* Al₇Pd₁₆Ta₆ (Fm3̄m, cubic): DFT (LDA) compression modulus 209 GPa
* VTiO₄ (C2/m, monoclinic): r2SCAN+U+rVV10 compression modulus 187 GPa